Computed values

Crystal; Space group; Case; Functional; Unoccupied surface-state depth (E_c − E_ss) [eV]; Average surface stress (f_xx + f_yy)/2 (positive in tension) [N/m]
Mg(OH)F; Pnma; (001) surface, terminated by H over a half-occupied layer of F, O and 2 Mg; r²SCAN; 0.36; 0.1
CaVO2; R-3m; (01-15) surface, terminated by a half-occupied layer of O over a half-occupied layer of V, a half-occupied layer of O and Ca; r²SCAN+U; 1.19; 0.0
ZnB3O4(OH)3; P21/c; (011) surface, terminated by H (out of ZnH) over a half-occupied layer of H, O, Zn (out of ZnH) and BO2H; r²SCAN; 0.62; -0.1
chalcopyrite BeSiAs2; I-42d; (101) surface, ending in half a plane of As over Be; r²SCAN; 0.61; 2.8